TaNbC2 (space group P-6m2), Hf substituting for Nb, 1 in 8 by r2SCAN (remark: doubtful) → electronic DOS in a window of about ±0.4 eV centered on the Fermi energy 0.352 states/eV per atom
NbMoSe3Te (space group P3m1, #156), neutral Mo vacancy, 24-atom cell, from the pure elements by LDA (remark: doubtful: it includes the strain energy of another functional's geometry) → ΔE_f 5.1 eV
Na2K2H3Cl (space group I4/mmm) by PBEsol → D_calc 1.564 g/cm3, ⟨d_NN⟩ 2.566 Å, lattice parameter along the a axis 5.746 Å, cell length c 10.46 Å, average nearest-neighbor distance around Cl (CN = 6) 2.853 Å, average nearest-neighbor distance around H (CN = 6) 2.768 Å
CoCu (space group P-6m2), (11-20) surface, 7.5 Å film by PBEsol → work function Φ 3.9 eV
ScGaO3 (space group R32, #155) by TPSS → computed bandgap 3.9 eV
ordered BaZr0.5Ti0.5O3 (space group Pmm2, #25) by SevenNet-0 (machine-learned potential) → atomic volume 15 Å³ per atom
GaAl2N3 (space group P3m1, #156), neutral N vacancy (next to 4 Al), 24-atom cell by PBE (remark: doubtful: the moment doesn't fit the electron count, so bands are partly filled on this k-mesh) → net magnetic moment of the simulation cell (spin only) 0.532 Bohr magnetons, highest spin moment of any atom 0.013 Bohr magnetons
Mg4Cd4S4Te3Se (space group Imm2) by PBEsol → formation enthalpy -0.8 eV atom⁻¹
wurtzite CdSe (10-10) surface (space group P63mc, #186), 7.6 Å film by r2SCAN → ionization potential (IP) 6.0 eV [experiment: CdSe (wurtzite, P63mc): ionisation energy = 6.62 eV (photothreshold)]
Ga4Te3Se (space group P3m1), Sb substituting for Te (site 2 of 3), 1 in 12 by PBE+D3(BJ) (remark: doubtful: the moment doesn't fit the electron count, so bands are partly filled on this k-mesh) → net magnetic moment of the simulation cell (spin only) 0.540 Bohr magnetons, highest spin moment of any atom 0.032 Bohr magnetons
Al2B2PN3 (space group Fmm2) by r²SCAN+D3(BJ) → atomic volume 10 Å³ per atom
Sb2STe2 (space group P21/m, #11) by PET-MAD-S 1.6 (machine-learned potential) → formation enthalpy -0.2 eV atom⁻¹